DFT results

Q: What does r2SCAN meta-GGA give for BaAg4As3 (P4/mmm)?
A: The reflectance dip wavelength is 660 nm and the dip reflectivity R_dip is 31 %.

Q: What does HSE06 hybrid DFT give for Rb3Na2RhF9 (P-3m1)?
A: The calculated band-gap energy is 1.66 eV.